With r2SCAN meta-GGA, we obtain for Cu on Hf's site in monoclinic HfO2 (P21/c) (charge -3) (remark: such values missed their lab check, which had only other elements; the frozen core may make Hf's shifts 10 to 20% too large) an initial-state ΔBE(Hf 4f) vs. defect-free crystal (single atom at r = 4.0 Å from defect center) of -0.88 eV.
With r2SCAN meta-GGA, we obtain for Hf-site Y (Y_{Hf}) in hafnon (HfSiO4) (charge state -1) (remark: such values missed their lab check, which had only other elements; the frozen core may make Hf's shifts 10 to 20% too large) an initial-state chemical shift of the Hf 4f binding energy with respect to the defect-free host, averaged over 4 atoms located 3.6 Å from the center of the defect of -0.34 eV.
Calculations on Hf-site Au (Au_{Hf}) in HfZrO4 (#7) (polar orthorhombic phase, alternating Hf/Zr (001) layers, charge state -3) with r2SCAN meta-GGA (remark: such values missed their lab check, which had only other elements) yield an initial-state ΔBE(Hf 4f) vs. defect-free crystal (single atom at r = 3.8 Å from defect center) of -0.67 eV and an initial-state ΔBE(Zr 3d) vs. defect-free crystal (single atom at r = 3.9 Å from defect center) of -0.60 eV.